* the aqueous equilibrium [Pb(C6H6O7)(H2O)5] ⇌ [Pb(C6H5O7)(H2O)2]⁻ + 3 H2O + H⁺, ligand, in any protonation state: citrate: PBE0-D3(BJ)/SMD//B3LYP-D4 with no outer waters and a literature proton hydration energy (remark: the same calculation in ωB97M-V/SMD missed its lab check; the method's mean absolute error on like measurements is 4.1 log units) acid dissociation exponent at 25 °C 1.4
* loss of H⁺ from the neutral complex [WOCl(OH)2(H2O)2] to give [WOCl(OH)3(H2O)]⁻ in water: ωB97M-V/SMD//B3LYP-D4 with no outer waters and a literature proton hydration energy (remark: this method missed its lab check; the method's mean absolute error on like measurements is 4.1 log units) acid dissociation exponent at 25 °C 0.8, standard molar Gibbs energy of reaction at 25 °C 4.7 kJ mol⁻¹
* loss of H⁺ and H2O from the neutral complex [Sn(C6H4O2)(H2O)2] to form [Sn(C6H4O2)(OH)]⁻ in water, ligand, in any protonation state: catecholate: ωB97M-V/SMD//B3LYP-D4 with 12 explicit outer waters (remark: this method missed its lab check; the method's mean absolute error on like measurements is 1.6 log units) acid dissociation exponent at 25 °C 6.7, standard molar Gibbs energy of reaction at 25 °C 38.0 kJ mol⁻¹
* loss of H⁺ from [Sn(C6H5N3)(H2O)3]²⁺ to form [Sn(C6H5N3)(OH)(H2O)2]⁺ in aqueous solution, ligand, in any protonation state: benzotriazole: ωB97M-V/SMD//B3LYP-D4 with 12 explicit outer waters (remark: this method missed its lab check; the method's mean absolute error on like measurements is 1.6 log units) acid dissociation exponent at 25 °C 4.3, standard molar Gibbs energy of reaction at 25 °C 24.6 kJ mol⁻¹
* loss of H⁺ from the neutral complex [Sn(C2H4NO2)(OH)3(H2O)] to give [Sn(C2H4NO2)(OH)4]⁻ in water, ligand, in any protonation state: glycinate: ωB97M-V/C-PCM//B3LYP-D4 with no outer waters and a literature proton hydration energy (remark: the same calculation in ωB97M-V/SMD missed its lab check) acid dissociation exponent at 25 °C 3.7
* loss of H⁺ and H2O from [CeCl2(H2O)6]²⁺ to give [CeCl2(OH)(H2O)4]⁺ in aqueous solution: PBE0-D3(BJ)/SMD//B3LYP-D4 with no outer waters and a literature proton hydration energy (remark: the same calculation in ωB97M-V/SMD missed its lab check; the method's mean absolute error on like measurements is 4.1 log units) acid dissociation exponent at 25 °C -5.5
* aqueous-phase deprotonation [Ga(C2H3N3)2(H2O)4]³⁺ → [Ga(C2H3N3)2(OH)(H2O)3]²⁺ + H⁺, ligand, in any protonation state: 1,2,4-triazole: PBE0-D3(BJ)/SMD//B3LYP-D4 with no outer waters and a literature proton hydration energy (remark: the same calculation in ωB97M-V/SMD missed its lab check; the method's mean absolute error on like measurements is 4.1 log units) acid dissociation exponent at 25 °C -0.4
* loss of H⁺ from the neutral complex [Fe(C2O4)(H2O)4] to give [Fe(C2O4)(OH)(H2O)3]⁻ in water, ligand, in any protonation state: oxalate: ωB97M-V/C-PCM//B3LYP-D4 with no outer waters and a literature proton hydration energy (remark: the same calculation in ωB97M-V/SMD missed its lab check) acid dissociation exponent at 25 °C 10.1
* reaction [TeO(C2O4)(OH)3]⁻ + H2O ⇌ [TeO(C2O4)(OH)4]²⁻ + H⁺ in aqueous solution, ligand, in any protonation state: oxalate: DLPNO-CCSD(T)/CBS//B3LYP-D4 plus ωB97M-V/SMD solvation with no outer waters and a literature proton hydration energy (remark: the same calculation in ωB97M-V/SMD missed its lab check; the method's mean absolute error on like measurements is 4.4 log units) acid dissociation exponent at 25 °C 10.9
* the aqueous equilibrium [Ni(C10H12N2O8)(H2O)]²⁻ ⇌ [Ni(C10H12N2O8)(OH)]³⁻ + H⁺, ligand, in any protonation state: ethylenediaminetetraacetate: PBE0-D3(BJ)/SMD//B3LYP-D4 with 12 explicit outer waters (remark: the same calculation in ωB97M-V/SMD missed its lab check; the method's mean absolute error on like measurements is 2.2 log units; a species may have a lower form) acid dissociation exponent at 25 °C 13.5
* the aqueous equilibrium [Au(CH2N5)(H2O)] ⇌ [Au(CH2N5)(OH)]⁻ + H⁺, ligand, in any protonation state: 5-aminotetrazolate: ωB97M-V/SMD//B3LYP-D4 with 12 explicit outer waters plus a DLPNO-CCSD(T) correction found without them (remark: the same calculation in ωB97M-V/SMD missed its lab check; the method's mean absolute error on like measurements is 1.9 log units) acid dissociation exponent at 25 °C 5.8
* loss of H⁺ from the neutral complex [Sr(C4H4O6)(H2O)6] to give [Sr(C4H4O6)(OH)(H2O)5]⁻ in water, ligand, in any protonation state: L-tartrate: PBE0-D3(BJ)/SMD//B3LYP-D4 with 12 explicit outer waters (remark: the same calculation in ωB97M-V/SMD missed its lab check; the method's mean absolute error on like measurements is 2.2 log units) acid dissociation exponent at 25 °C 11.7
* loss of H⁺ from [Co(C2H7O7P2)(H2O)4]²⁺ to form [Co(C2H6O7P2)(H2O)4]⁺ in aqueous solution, ligand, in any protonation state: 1-hydroxyethane-1,1-diphosphonate: PBE0-D3(BJ)/SMD//B3LYP-D4 with 12 explicit outer waters (remark: the same calculation in ωB97M-V/SMD missed its lab check; the method's mean absolute error on like measurements is 2.2 log units; a species may have a lower form) acid dissociation exponent at 25 °C -1.4
* aqueous-phase conversion of [Pd(C3H3O4)(H2O)3]⁺ to [Pd(C3H2O4)(H2O)2] with release of H2O and H⁺, ligand, in any protonation state: malonate: LC-ωPBE-D3(BJ)/SMD//B3LYP-D4 with no outer waters and a literature proton hydration energy (remark: the same calculation in ωB97M-V/SMD missed its lab check; the method's mean absolute error on like measurements is 4.1 log units) acid dissociation exponent at 25 °C -2.8
* loss of H⁺ from the neutral complex [Ba(C3H2O4)(H2O)6] to give [Ba(C3H2O4)(OH)(H2O)5]⁻ in water, ligand, in any protonation state: malonate: PBE0-D3(BJ)/SMD//B3LYP-D4 with 12 explicit outer waters (remark: the same calculation in ωB97M-V/SMD missed its lab check; the method's mean absolute error on like measurements is 2.2 log units; a species may have a lower form) acid dissociation exponent at 25 °C 11.0
* the aqueous equilibrium [Pt(C2H3N3)(H2O)3]²⁺ ⇌ [Pt(C2H3N3)(OH)(H2O)2]⁺ + H⁺, ligand, in any protonation state: 1,2,4-triazole: PBE0-D3(BJ)/SMD//B3LYP-D4 with no outer waters and a literature proton hydration energy (remark: the same calculation in ωB97M-V/SMD missed its lab check; the method's mean absolute error on like measurements is 4.1 log units) acid dissociation exponent at 25 °C 0.0